| crystal | symmetry | functional | threshold energy for direct absorption of 1 per micrometer [eV] | calculated E_onset − E_g [eV] | threshold energy for direct absorption of 10 per micrometer [eV] | absorption coefficient at 589 nm from direct transitions [per μm] | η_max of an ideal 0.5 μm thick solar cell (direct transitions only) [%] |
|---|---|---|---|---|---|---|---|
| B4F3FeKO6 | P2_1/c, No. 14 | r2SCAN+U shifted to the HSE06 gap | 6.40 | 2.13 | 7.77 | 0.00 | 0.0 |
| ScInS3 | Cmc21 | r2SCAN+rVV10 shifted to the HSE06 gap | 2.99 | 0.32 | 3.53 | 0.00 | 4.8 |